At the r²SCAN+D4 level, NH4GeBr3 in No. 160 shows a heat of formation of -0.57 eV/atom.
At the DFT-PBE level, ZrAu in No. 221 shows a cell volume per atom of 20.2 Å^3/atom.
At the DFT-r2SCAN level, Ag6Mg2Ni3O8 in P2/m shows a cell volume per atom of 12.1 Å^3/atom.
According to DD-r²SCANH, NaOCN in Pmn21 has a difference between the lowest direct and fundamental band gaps (E_dir − Eg) in DD-r2SCANH of 0.14 eV.
According to DFT-r2SCAN, KSrFe2O6 in Fm-3m has a calculated density of 5.05 g/cm3, a cohesive energy of the solid of 4.71 eV/atom and a DOS at EF of 0.28 per eV per atom.
At the r²SCAN+U level, LiFeO2 in No. 12 shows a site magnetic moment (max.) of 3.98 μB, a magnetization of 0.00 T and a magnetic energy difference ΔE = E_other − EFM (lowest-energy other order) of -60 meV per magnetic atom. Experimentally, LiFeO2 (tetragonal, I41/amd) has an ordered moment of 4.5 μB (for Fe, 77 K).
At the DFT-PBE level, CsCl-type MgPd in Pm-3m shows a magnetic moment of 0.00 μB/atom.
At the DFT-r2SCAN level, Ca2Lu2O5 in No. 63 shows a calculated density of 6.95 g/cm3, a signed distance to the hull of all other phases (positive above) of 37 meV atom⁻¹ and a cohesive energy of the solid of 6.54 eV/atom.